Simulation summary

compound, symmetry, system, functional, remark, log₁₀ solubility of O (O/host atomic ratio) at 100 °C, log₁₀ solubility of O (O/host atomic ratio) at 400 °C, log₁₀ solubility of O (O/host atomic ratio) at 800 °C
Hf, P63/mmc, "O trapped at a vacancy, vacancies in equilibrium, under 1 bar each of H2O and H2, if no compound forms", r²SCAN, "not checked against measurements; a site further from the vacancy may bind it more; beyond the dilute limit, so only a formal value", 15.3, 7.9, 4.7